Relaxed structures from a DFT study of C on Si's site near the interface of Al2O3 on 4H-SiC(0001)

They can include metastable forms and reference structures, such as a clean host or a free molecule. Learned potentials proposed many of the starting structures, and made any amorphous part.

A periodic cell (Al50C76H4O81Si74, charge -2), relaxed in r2SCAN:
285
Lattice="11.0974 0 0 -0.4268 11.0892 0 0.2194 0.2714 24.2736" pbc="T T T"
C 8.161 0.793 0.123
C 4.299 4.582 0.093
C 10.298 3.064 0.231
C 7.288 3.739 0.203
C 6.284 6.595 0.161
C 0.453 8.174 0.21
C 5.567 9.645 0.171
C 0.047 0.071 0.294
C 5.149 1.56 0.317
C 3.568 7.331 0.271
C 8.637 8.872 0.253
C 2.597 10.432 0.316
C 2.225 2.353 0.386
C 1.238 5.22 0.38
C 9.376 5.975 0.426
Si 6.458 0.282 0.804
Si 8.574 2.519 0.794
Si 5.567 3.355 0.833
Si 6.802 8.329 0.767
Si 8.971 10.657 0.849
Si 0.452 1.84 0.886
Si 7.602 5.46 0.886
Si 1.747 6.962 0.881
Si 3.954 9.112 0.909
Si 0.866 9.87 0.888
Si 3.486 1.062 0.989
Si 2.672 4.119 0.982
Si 9.895 7.676 0.982
Si 10.65 4.739 1.054
C 6.448 0.297 2.724
C 8.575 2.518 2.728
C 6.873 8.424 2.707
C 3.458 1.057 2.832
C 0.473 1.798 2.779
C 5.58 3.282 2.752
C 2.604 4.034 2.841
C 7.693 5.466 2.788
C 1.74 6.954 2.786
C 9.86 7.696 2.84
C 3.879 9.185 2.781
C 0.899 9.914 2.781
C 9.002 10.657 2.751
C 10.688 4.736 2.885
C 4.717 6.229 2.915
Si 1.741 0.552 3.412
Si 9.847 1.298 3.385
Si 6.861 2.036 3.357
Si 3.897 2.801 3.428
Si 0.901 3.515 3.445
Si 8.96 4.239 3.425
Si 5.963 5.027 3.403
Si 3.072 5.766 3.436
Si 8.127 7.193 3.396
Si 5.159 7.898 3.383
Si 2.179 8.675 3.41
Si 10.28 9.429 3.41
Si 7.29 10.144 3.362
Si 4.324 10.895 3.404
Si 0.047 6.473 3.454
C 1.747 0.55 5.306
C 9.856 1.296 5.292
C 6.867 2.024 5.276
C 3.888 2.779 5.322
C 0.898 3.504 5.331
C 8.993 4.241 5.32
C 6.023 4.976 5.324
C 3.005 5.73 5.348
C 0.04 6.469 5.337
C 8.139 7.206 5.302
C 5.171 7.972 5.314
C 2.179 8.68 5.312
C 10.286 9.433 5.304
C 7.298 10.158 5.275
C 4.312 10.905 5.3
Si 6.448 0.3 5.905
Si 3.459 1.049 5.92
Si 0.468 1.78 5.928
Si 8.565 2.519 5.919
Si 5.604 3.269 5.926
Si 2.604 4.012 5.945
Si 10.707 4.737 5.937
Si 7.712 5.478 5.931
Si 4.738 6.227 5.903
Si 9.848 7.703 5.923
Si 6.863 8.441 5.926
Si 3.893 9.178 5.931
Si 0.9 9.911 5.926
Si 8.998 10.659 5.91
Si 1.75 6.954 5.953
C 6.44 0.295 7.801
C 3.459 1.043 7.811
C 0.475 1.776 7.818
C 8.566 2.518 7.816
C 5.604 3.264 7.82
C 2.61 3.997 7.836
C 10.714 4.736 7.827
C 7.734 5.489 7.819
C 4.743 6.224 7.82
C 1.751 6.955 7.842
C 9.859 7.708 7.807
C 6.872 8.438 7.822
C 3.881 9.179 7.832
C 0.903 9.906 7.816
C 9.001 10.659 7.803
Si 8.136 0.788 8.436
Si 5.172 1.539 8.428
Si 2.188 2.275 8.449
Si 10.279 3.003 8.433
Si 4.324 4.498 8.444
Si 9.437 5.988 8.446
Si 8.574 8.932 8.443
Si 10.718 11.134 8.431
Si 7.306 3.778 8.457
Si 1.327 5.224 8.461
Si 6.452 6.71 8.459
Si 3.463 7.449 8.457
Si 0.468 8.18 8.452
Si 5.593 9.662 8.462
Si 2.605 10.413 8.453
C 8.119 0.782 10.336
C 5.174 1.549 10.302
C 10.271 2.988 10.317
C 4.327 4.488 10.346
C 9.458 6.002 10.319
C 0.481 8.167 10.346
C 8.574 8.939 10.324
C 10.725 11.119 10.317
C 2.196 2.278 10.364
C 7.32 3.796 10.378
C 1.328 5.205 10.37
C 6.464 6.705 10.352
C 3.455 7.444 10.361
C 5.585 9.657 10.374
C 2.607 10.424 10.361
Si 0.472 1.762 10.903
Si 8.556 2.503 10.897
Si 5.619 3.265 10.931
Si 10.69 4.728 10.944
Si 0.905 9.884 10.95
Si 8.998 10.657 10.912
Si 6.405 0.297 10.982
Si 3.486 1.063 10.961
Si 2.624 4.002 10.953
Si 7.786 5.542 11.036
Si 4.761 6.22 10.955
Si 1.749 6.922 10.968
Si 9.86 7.723 10.962
Si 6.875 8.424 11.005
Si 3.876 9.166 10.962
H 0.495 1.713 12.379
H 4.726 6.192 12.448
O 10.587 4.661 12.528
O 9.087 10.739 12.547
O 6.191 0.359 12.617
O 3.633 1.15 12.637
O 8.447 2.438 12.559
O 5.607 3.186 12.605
O 2.775 4.011 12.636
O 1.829 6.878 12.631
O 9.762 7.894 12.616
O 6.92 8.294 12.605
O 3.76 9.258 12.617
O 0.892 9.689 12.594
O 8.008 5.707 12.665
Al 4.261 10.838 13.493
Al 4.004 2.885 13.576
Al 8.129 7.431 13.559
Al 6.912 2.352 13.743
Al 9.365 4.106 13.663
Al 2.031 8.49 13.672
Al 10.195 9.439 13.688
Al 9.584 1.047 13.756
Al 2.567 5.418 13.936
O 10.338 2.623 14.142
O 10.51 11.129 14.41
O 7.975 1.031 14.598
O 5.132 1.917 14.635
O 7.747 3.766 14.572
O 8.726 8.912 14.608
O 2.739 10.157 14.599
O 3.946 4.382 14.733
O 2.895 7.079 14.714
O 0.501 8.771 14.765
O 2.063 1.698 14.858
O 1.274 4.553 14.95
Al 1.123 11.065 14.886
O 9.776 5.223 15.047
Al 0.724 2.806 15.057
O 5.183 10.448 15.127
O 7.647 6.815 15.218
Al 7.937 5.13 15.722
Al 6.701 11.188 15.777
Al 0.147 5.496 15.974
Al 3.857 9.605 16.066
Al 8.199 8.401 16.225
Al 4.749 1.379 16.264
Al 4.459 4.398 16.427
Al 2.868 7.159 16.477
O 11.004 2.373 16.634
O 0.987 6.894 16.604
Al 0.407 8.624 16.593
O 0.632 10.682 16.625
O 6.254 4.356 16.717
O 4.558 8.007 16.77
O 2.329 8.873 16.826
O 6.413 1.388 16.887
O 7.422 10.044 16.877
O 3.497 11.105 17.029
O 4.048 2.776 17.137
O 9.764 8.526 17.131
O 3.242 5.521 17.234
O 8.883 5.044 17.306
Al 0.278 0.937 17.59
O 0.357 4.699 17.616
Al 6.872 2.95 17.702
Al 10.057 3.56 17.741
O 7.363 7.495 17.654
Al 1.952 10.391 17.89
O 8.557 2.607 18.069
Al 5.663 7.74 18.166
O 1.893 1.051 18.413
Al 1.893 5.161 18.407
Al 8.601 6.437 18.369
O 9.693 11.217 18.549
Al 3.295 2.113 18.594
O 0.628 9.062 18.652
Al 7.155 10.302 18.659
O 5.581 9.48 18.832
Al 9.926 9.051 18.979
O 10.667 2.598 19.208
O 2.374 3.544 19.205
O 5.435 6.385 19.231
O 6.169 3.446 19.34
O 2.81 9.855 19.324
O 4.625 1.177 19.449
Al 9.172 1.448 19.396
O 9.81 7.215 19.383
O 7.396 0.801 19.531
O 8.199 9.288 19.591
Al 4.375 10.466 19.636
O 1.661 6.413 19.653
O 8.128 5.468 19.767
Al 6.415 5.157 19.91
Al 1.832 8.349 19.878
Al 1.014 2.832 20.135
Al 5.929 2.056 20.448
O 3.311 7.987 20.83
Al 9.408 6.287 20.911
O 10.172 9.684 20.938
O 1.534 1.355 21.044
O 9.658 1.175 21.194
O 0.641 4.167 21.193
Al 1.474 5.798 21.411
Al 8.491 9.174 21.397
O 4.504 10.384 21.411
O 1.327 9.249 21.494
Al 10.758 11.309 21.479
O 4.411 2.538 21.579
O 6.428 5.144 21.743
O 3.283 5.437 21.707
O 11.031 6.892 21.687
O 8.242 7.392 21.674
O 7.216 2.349 21.778
O 5.727 8.032 21.848
O 9.24 4.705 22.019
Al 4.183 7.011 22.036
Al 2.993 9.431 22.005
O 7.297 10.415 21.95
Al 2.992 1.44 22.137
Al 8.297 0.98 22.38
Al 7.626 3.995 22.506
Al 6.797 6.812 22.518
Al -0.002 8.546 22.52
Al 5.777 9.696 22.476
Al 3.926 4.036 22.614
Al 10.81 4.193 22.747
O 0.37 0.333 23.14
O 9.353 9.123 23.111
O 2.771 10.981 23.061
O 2.587 2.812 23.172
O 1.129 5.286 23.231
O 3.364 8.16 23.183
H 5.348 1.803 23.497
H 9.663 6.294 23.613
C 4.896 6.45 24.096

A periodic cell (Al50C76H4O81Si74, charge -1, net moment 1 μB), relaxed in r2SCAN:
285
Lattice="11.0974 0 0 -0.4268 11.0892 0 0.2194 0.2714 24.2736" pbc="T T T"
C 8.171 0.78 0.118
C 4.316 4.614 0.127
C 10.313 3.056 0.214
C 7.3 3.727 0.21
C 4.715 6.161 0.212
C 6.256 6.575 0.204
C 3.604 7.289 0.177
C 0.475 8.156 0.209
C 8.659 8.859 0.248
C 5.584 9.623 0.159
C 0.06 0.063 0.287
C 5.159 1.546 0.303
C 2.605 10.408 0.281
C 2.244 2.345 0.375
C 1.258 5.202 0.372
C 9.385 5.964 0.419
Si 6.469 0.267 0.797
Si 8.591 2.505 0.792
Si 5.582 3.331 0.838
Si 1.781 6.944 0.845
Si 6.82 8.331 0.782
Si 8.985 10.648 0.847
Si 0.466 1.831 0.88
Si 7.624 5.439 0.905
Si 3.961 9.084 0.867
Si 0.878 9.859 0.881
Si 3.497 1.041 0.974
Si 2.672 4.1 0.998
Si 10.664 4.725 1.044
Si 9.914 7.661 0.985
C 6.457 0.282 2.715
C 8.588 2.506 2.723
C 5.589 3.267 2.749
C 6.887 8.413 2.707
C 3.886 9.163 2.75
C 9.013 10.646 2.746
C 3.466 1.039 2.818
C 0.485 1.788 2.773
C 2.617 4.019 2.846
C 7.705 5.454 2.793
C 1.761 6.941 2.761
C 9.874 7.684 2.837
C 0.908 9.902 2.772
C 10.702 4.725 2.875
C 4.73 6.213 2.909
Si 1.751 0.539 3.409
Si 9.859 1.286 3.384
Si 6.872 2.021 3.356
Si 3.906 2.781 3.428
Si 0.91 3.503 3.448
Si 8.976 4.226 3.426
Si 5.977 5.009 3.412
Si 3.08 5.753 3.439
Si 0.065 6.462 3.446
Si 8.141 7.182 3.401
Si 5.167 7.89 3.38
Si 2.189 8.661 3.399
Si 10.291 9.419 3.41
Si 7.301 10.136 3.363
Si 4.331 10.876 3.391
C 1.753 0.54 5.302
C 9.864 1.285 5.29
C 6.874 2.013 5.272
C 3.895 2.766 5.319
C 0.904 3.494 5.33
C 9.002 4.231 5.318
C 6.029 4.966 5.325
C 3.014 5.721 5.346
C 0.051 6.459 5.33
C 8.148 7.196 5.302
C 5.177 7.96 5.307
C 2.186 8.669 5.303
C 10.293 9.423 5.301
C 7.306 10.148 5.273
C 4.317 10.89 5.289
Si 6.452 0.288 5.904
Si 3.466 1.036 5.918
Si 0.474 1.77 5.93
Si 8.572 2.509 5.92
Si 5.61 3.256 5.928
Si 2.611 4 5.946
Si 10.715 4.728 5.939
Si 7.721 5.468 5.933
Si 4.745 6.217 5.91
Si 9.858 7.694 5.923
Si 6.87 8.432 5.927
Si 3.898 9.167 5.93
Si 0.907 9.9 5.925
Si 9.006 10.649 5.912
Si 1.757 6.946 5.953
C 6.442 0.286 7.799
C 3.462 1.034 7.81
C 0.478 1.768 7.82
C 8.57 2.51 7.816
C 5.608 3.255 7.82
C 2.614 3.989 7.835
C 10.717 4.729 7.828
C 7.739 5.481 7.82
C 4.747 6.217 7.822
C 1.754 6.948 7.842
C 9.864 7.7 7.809
C 6.874 8.43 7.822
C 3.883 9.171 7.831
C 0.906 9.898 7.817
C 9.004 10.651 7.804
Si 8.137 0.781 8.437
Si 5.174 1.53 8.43
Si 10.282 2.995 8.437
Si 4.327 4.49 8.444
Si 9.44 5.981 8.45
Si 8.577 8.924 8.445
Si 10.72 11.126 8.434
Si 2.191 2.267 8.45
Si 7.31 3.771 8.458
Si 1.33 5.218 8.462
Si 6.456 6.701 8.462
Si 3.465 7.442 8.461
Si 0.472 8.172 8.457
Si 5.594 9.654 8.464
Si 2.607 10.406 8.456
C 8.115 0.776 10.338
C 5.173 1.544 10.306
C 10.269 2.984 10.324
C 4.326 4.483 10.346
C 9.458 5.999 10.326
C 8.572 8.934 10.328
C 10.723 11.113 10.322
C 2.195 2.274 10.366
C 7.321 3.792 10.379
C 1.329 5.202 10.371
C 6.465 6.697 10.357
C 3.454 7.439 10.366
C 0.48 8.162 10.357
C 5.583 9.649 10.377
C 2.606 10.42 10.367
Si 0.471 1.757 10.908
Si 8.551 2.497 10.901
Si 5.619 3.262 10.928
Si 10.692 4.725 10.948
Si 8.994 10.653 10.913
Si 6.402 0.289 10.987
Si 3.485 1.061 10.966
Si 2.622 3.999 10.953
Si 7.788 5.535 11.042
Si 4.761 6.213 10.958
Si 1.75 6.917 10.974
Si 9.857 7.72 10.972
Si 6.872 8.417 11.007
Si 3.874 9.161 10.967
Si 0.903 9.881 10.958
H 0.496 1.708 12.383
O 10.593 4.675 12.534
H 4.723 6.184 12.451
O 6.179 0.345 12.621
O 3.63 1.155 12.647
O 8.427 2.437 12.565
O 5.606 3.196 12.604
O 2.769 4.018 12.639
O 1.829 6.873 12.643
O 9.747 7.9 12.63
O 6.911 8.281 12.609
O 3.747 9.256 12.625
O 0.882 9.69 12.607
O 9.069 10.74 12.55
O 8.018 5.69 12.68
Al 4.245 10.833 13.485
Al 4.007 2.911 13.568
Al 8.119 7.434 13.57
Al 9.56 1.069 13.746
Al 9.347 4.143 13.658
Al 2.007 8.501 13.684
Al 10.163 9.452 13.699
Al 6.903 2.371 13.757
Al 2.549 5.443 13.929
O 10.316 2.647 14.131
O 10.48 11.145 14.41
O 7.96 1.04 14.612
O 5.136 1.961 14.644
O 7.735 3.782 14.597
O 8.696 8.92 14.627
O 2.714 10.162 14.609
O 3.933 4.413 14.732
O 2.876 7.107 14.737
O 0.468 8.781 14.788
O 2.031 1.712 14.872
Al 1.093 11.083 14.875
Al 0.698 2.832 15.047
O 1.261 4.579 14.961
O 9.758 5.258 15.052
O 5.155 10.468 15.143
O 7.611 6.833 15.245
Al 7.931 5.15 15.736
Al 6.686 11.194 15.786
Al 0.133 5.518 15.983
Al 3.825 9.631 16.077
Al 8.135 8.396 16.231
Al 4.742 1.402 16.257
Al 4.441 4.422 16.419
Al 2.839 7.186 16.496
O 10.947 2.42 16.622
O 0.974 6.913 16.634
Al 0.365 8.638 16.618
O 0.581 10.711 16.62
O 6.234 4.405 16.757
O 4.527 8.017 16.835
O 6.402 1.401 16.896
O 2.312 8.909 16.865
O 7.367 10.029 16.904
O 3.468 11.144 17.025
O 4.054 2.803 17.137
O 9.692 8.469 17.158
O 8.884 5.085 17.32
O 3.25 5.554 17.269
Al 0.224 0.982 17.567
O 0.345 4.726 17.64
Al 6.847 2.968 17.7
O 7.271 7.458 17.723
Al 10.035 3.593 17.75
Al 1.914 10.483 17.855
O 8.528 2.648 18.092
Al 5.606 7.785 18.238
O 1.842 1.148 18.365
Al 1.878 5.192 18.421
Al 8.625 6.492 18.369
O 9.649 11.239 18.533
Al 3.288 2.144 18.585
O 0.573 9.073 18.606
Al 7.117 10.321 18.69
O 5.531 9.507 18.877
Al 9.895 9.084 18.989
O 10.644 2.616 19.212
O 2.384 3.583 19.207
Al 9.147 1.474 19.399
O 6.151 3.472 19.353
O 9.814 7.243 19.428
O 2.647 10.075 19.378
O 7.374 0.825 19.548
O 4.61 1.198 19.456
O 5.335 6.477 19.541
O 8.178 9.3 19.614
O 1.682 6.46 19.684
Al 4.288 10.475 19.673
O 8.11 5.518 19.765
Al 1.782 8.431 19.816
Al 6.444 5.135 19.95
Al 1.019 2.838 20.104
Al 5.919 2.054 20.45
O 3.425 8.19 20.512
Al 9.419 6.279 20.928
O 10.212 9.72 20.919
O 1.525 1.37 21.037
Al 4.392 6.95 21.141
O 9.629 1.188 21.196
O 0.664 4.177 21.173
Al 1.494 5.807 21.427
Al 8.532 9.182 21.412
O 4.527 10.362 21.434
Al 11.157 0.27 21.484
O 1.377 9.032 21.517
O 4.424 2.56 21.579
O 3.396 5.479 21.574
O 11.01 6.824 21.739
O 8.284 7.393 21.724
O 7.206 2.345 21.784
O 6.428 5.148 21.777
O 5.772 7.935 21.802
O 9.24 4.678 22.003
Al 3.037 9.337 22.018
O 7.301 10.38 21.96
Al 2.997 1.439 22.124
Al 8.273 0.962 22.382
Al 7.64 3.967 22.523
Al 5.782 9.628 22.468
Al 3.951 4.088 22.597
Al 6.86 6.795 22.56
Al 0.018 8.484 22.551
Al 10.834 4.191 22.728
O 3.544 7.964 23.012
O 2.745 10.938 23.02
O 0.388 0.348 23.135
O 9.394 9.133 23.107
O 2.63 2.824 23.167
O 1.222 5.235 23.212
H 5.359 1.793 23.483
H 9.67 6.28 23.606

A periodic cell (Al50C76H4O81Si74, charge -1, net moment 1 μB), relaxed in r2SCAN:
285
Lattice="11.0974 0 0 -0.4268 11.0892 0 0.2194 0.2714 24.2736" pbc="T T T"
C 4.236 4.284 0.041
C 8.174 0.803 0.121
C 10.312 3.085 0.224
C 7.289 3.76 0.204
C 0.487 8.189 0.208
C 5.593 9.649 0.201
C 0.049 0.078 0.299
C 5.182 1.489 0.323
C 8.681 8.912 0.271
C 2.59 10.464 0.325
C 2.165 2.302 0.363
C 1.289 5.231 0.36
C 9.398 6 0.412
C 6.277 6.707 0.362
C 3.606 7.48 0.452
Si 6.484 0.274 0.809
Si 8.588 2.542 0.78
Si 5.539 3.296 0.774
Si 6.873 8.426 0.823
Si 0.441 1.836 0.884
Si 2.687 4.049 0.918
Si 7.639 5.475 0.907
Si 1.782 6.989 0.874
Si 0.876 9.894 0.894
Si 8.992 10.689 0.852
Si 3.487 1.087 0.974
Si 10.684 4.76 1.031
C 4.853 6.675 1.026
Si 9.927 7.699 0.983
Si 3.95 9.246 0.961
C 4.762 6.341 2.578
C 6.474 0.331 2.735
C 8.597 2.55 2.718
C 5.594 3.309 2.716
C 6.922 8.488 2.739
C 3.47 1.094 2.825
C 0.488 1.828 2.779
C 2.628 4.059 2.796
C 7.731 5.501 2.788
C 1.754 6.997 2.775
C 9.888 7.728 2.838
C 3.899 9.26 2.82
C 0.914 9.946 2.785
C 9.028 10.696 2.755
C 10.715 4.769 2.866
Si 6.882 2.075 3.343
Si 6 5.044 3.323
Si 3.075 5.795 3.343
Si 1.758 0.588 3.411
Si 9.868 1.334 3.387
Si 3.913 2.833 3.403
Si 0.925 3.547 3.425
Si 8.994 4.262 3.416
Si 0.068 6.501 3.449
Si 8.163 7.235 3.402
Si 5.201 8.008 3.368
Si 2.194 8.721 3.414
Si 10.301 9.465 3.414
Si 7.324 10.205 3.385
Si 4.347 10.962 3.422
C 1.762 0.585 5.304
C 9.872 1.333 5.292
C 6.882 2.07 5.265
C 3.903 2.811 5.299
C 0.92 3.544 5.314
C 9.009 4.276 5.309
C 6.012 5.042 5.25
C 3.066 5.779 5.266
C 0.065 6.5 5.329
C 8.164 7.242 5.298
C 5.186 7.989 5.28
C 2.194 8.719 5.309
C 10.301 9.467 5.306
C 7.317 10.201 5.287
C 4.331 10.948 5.31
Si 6.465 0.346 5.91
Si 3.472 1.086 5.918
Si 0.485 1.818 5.923
Si 8.58 2.555 5.915
Si 5.611 3.311 5.894
Si 2.631 4.05 5.91
Si 10.725 4.77 5.93
Si 7.725 5.517 5.903
Si 4.757 6.268 5.909
Si 1.777 6.991 5.925
Si 9.873 7.737 5.922
Si 6.887 8.477 5.918
Si 3.906 9.216 5.921
Si 0.913 9.948 5.927
Si 9.019 10.697 5.918
C 6.455 0.333 7.8
C 3.47 1.08 7.805
C 0.488 1.81 7.813
C 8.578 2.551 7.811
C 5.616 3.307 7.794
C 2.624 4.04 7.808
C 10.724 4.766 7.818
C 7.737 5.518 7.795
C 4.755 6.258 7.807
C 1.77 6.979 7.818
C 9.872 7.736 7.803
C 6.881 8.471 7.809
C 3.898 9.211 7.82
C 0.916 9.937 7.814
C 9.017 10.692 7.806
Si 8.149 0.822 8.436
Si 5.184 1.577 8.417
Si 2.199 2.312 8.435
Si 10.29 3.033 8.43
Si 7.316 3.809 8.446
Si 4.334 4.531 8.431
Si 9.444 6.014 8.436
Si 6.465 6.742 8.448
Si 3.474 7.483 8.45
Si 0.483 8.207 8.443
Si 8.586 8.963 8.438
Si 2.617 10.446 8.448
Si 10.732 11.165 8.434
Si 1.337 5.255 8.45
Si 5.607 9.699 8.457
C 8.128 0.809 10.335
C 5.181 1.581 10.293
C 2.204 2.31 10.35
C 10.277 3.012 10.314
C 4.332 4.517 10.334
C 9.459 6.024 10.313
C 6.47 6.732 10.338
C 0.487 8.189 10.341
C 8.58 8.963 10.317
C 10.735 11.144 10.322
C 7.325 3.821 10.369
C 1.331 5.231 10.363
C 3.461 7.473 10.352
C 5.596 9.688 10.368
C 2.614 10.45 10.356
Si 3.491 1.091 10.95
Si 0.482 1.791 10.902
Si 8.561 2.529 10.895
Si 5.623 3.294 10.924
Si 2.629 4.03 10.943
Si 10.691 4.749 10.944
Si 4.768 6.249 10.946
Si 9.004 10.679 10.908
Si 6.413 0.33 10.977
Si 7.786 5.565 11.029
Si 1.755 6.947 10.962
Si 9.861 7.744 10.957
Si 6.88 8.449 10.999
Si 3.888 9.196 10.957
Si 0.913 9.906 10.955
H 0.517 1.748 12.377
H 4.737 6.218 12.438
O 10.568 4.668 12.529
O 9.072 10.741 12.545
O 6.198 0.407 12.618
O 3.629 1.171 12.629
O 8.44 2.458 12.56
O 5.606 3.205 12.599
O 2.778 4.029 12.628
O 1.825 6.893 12.626
O 9.745 7.904 12.613
O 6.915 8.307 12.599
O 3.787 9.289 12.606
O 0.891 9.695 12.6
O 7.988 5.718 12.663
Al 4.257 10.854 13.484
Al 4.016 2.898 13.555
Al 8.104 7.422 13.558
Al 6.897 2.324 13.733
Al 9.346 4.082 13.657
Al 1.99 8.479 13.682
Al 10.154 9.427 13.694
Al 9.567 1.033 13.767
Al 2.545 5.401 13.943
O 10.325 2.607 14.143
O 10.475 11.106 14.422
O 7.962 1.007 14.611
O 5.117 1.905 14.626
O 7.721 3.747 14.586
O 8.69 8.895 14.627
O 2.709 10.122 14.594
O 3.928 4.366 14.74
O 2.865 7.058 14.728
O 0.456 8.744 14.769
O 2.028 1.655 14.892
Al 1.089 11.03 14.888
O 1.254 4.526 14.961
O 9.747 5.205 15.047
Al 0.701 2.774 15.074
O 5.156 10.435 15.13
O 7.615 6.8 15.235
Al 7.933 5.111 15.728
Al 6.687 11.155 15.788
Al 0.117 5.462 15.98
Al 3.818 9.58 16.055
Al 4.727 1.345 16.248
Al 8.141 8.355 16.231
Al 4.429 4.361 16.43
Al 2.821 7.13 16.49
O 10.952 2.339 16.643
O 0.95 6.862 16.615
Al 0.355 8.591 16.601
O 0.574 10.633 16.627
O 6.219 4.35 16.768
O 4.518 7.969 16.818
O 2.292 8.846 16.82
O 6.39 1.358 16.887
O 7.358 9.982 16.907
O 3.461 11.08 17.011
O 4.037 2.738 17.14
O 9.695 8.425 17.164
O 8.878 5.034 17.32
O 3.233 5.497 17.261
Al 0.231 0.898 17.591
O 0.332 4.661 17.625
Al 6.832 2.913 17.712
O 7.282 7.407 17.71
Al 10.027 3.526 17.759
Al 1.922 10.372 17.866
O 8.515 2.593 18.103
Al 5.617 7.733 18.2
O 1.856 1.019 18.39
Al 1.864 5.119 18.412
Al 8.63 6.442 18.375
Al 3.272 2.059 18.587
O 0.575 9.04 18.647
O 9.64 11.17 18.551
Al 7.117 10.256 18.701
O 5.542 9.423 18.896
Al 9.89 9.043 19.013
O 10.634 2.553 19.224
O 2.355 3.499 19.189
O 2.76 9.833 19.303
Al 9.132 1.411 19.412
O 6.129 3.418 19.368
O 9.794 7.208 19.447
O 7.361 0.758 19.549
O 4.602 1.115 19.454
O 5.324 6.414 19.492
O 1.665 6.399 19.645
O 8.166 9.238 19.636
Al 4.317 10.411 19.696
O 8.106 5.485 19.773
Al 1.762 8.377 19.884
Al 6.45 5.082 19.952
Al 0.999 2.791 20.129
Al 5.871 2.01 20.479
O 3.267 7.981 20.79
O 10.182 9.652 20.946
O 1.491 1.295 21.013
Al 9.399 6.266 20.964
Al 4.43 6.794 21.078
O 9.597 1.113 21.207
O 0.666 4.152 21.173
Al 1.521 5.779 21.404
Al 8.489 9.129 21.444
O 4.485 10.231 21.448
O 3.4 5.363 21.527
Al 10.71 11.298 21.502
O 4.361 2.44 21.584
O 1.366 9.154 21.561
O 11.033 6.854 21.713
O 7.183 2.315 21.786
O 6.421 5.124 21.774
O 8.251 7.34 21.824
O 5.742 7.835 21.794
O 9.251 4.66 22.006
O 7.245 10.318 21.986
Al 2.918 1.355 22.154
Al 3.035 9.232 22.158
Al 8.232 0.912 22.389
Al 7.638 3.947 22.52
Al 0.004 8.51 22.541
Al 5.73 9.532 22.522
Al 3.89 3.968 22.595
Al 10.851 4.184 22.733
Al 6.787 6.742 22.672
O 0.42 0.38 23.145
O 2.489 2.749 23.14
O 9.386 9.165 23.125
O 2.78 10.9 23.076
O 1.22 5.272 23.196
O 3.749 8.022 23.276
H 5.36 1.746 23.503
H 9.69 6.316 23.6
